DFT results

At the r2SCAN level, tetragonal Ag₄HfTi (space group P4/mmm) shows a magnetisation of 0.044 T and a spin polarisation at Fermi level of 17 %.
At the r2SCAN level, Ni2PdPt (space group P4/mmm) shows a magnetisation of 0.56 T and a spin polarisation at Fermi level of -71 %.
According to r2SCAN, orthorhombic Co₂Ni₃Pt₃ (space group Immm) has a magnetisation of 0.86 T and a spin polarisation at Fermi level of -75 %.
At the r2SCAN+rVV10 level, monoclinic AlMn₃Te₆ (space group Pm) shows a magnetisation of 0.50 T and a spin polarisation at Fermi level of 100 %.
According to r2SCAN, orthorhombic ytterbium oxide hydroxide (YbO(OH)) (space group Pnma) has a magnetisation of 0.25 T.
According to r2SCAN+U, triclinic Ba₂HO₂₂P₆V₃ (space group P-1) has a magnetisation of 0.16 T.
According to r2SCAN+U, CdMnO3 (space group R-3) has a magnetisation of 0.62 T.
At the r2SCAN level, rhombohedral ClK₇O₁₂ (space group R-3) shows a magnetisation of 0.20 T.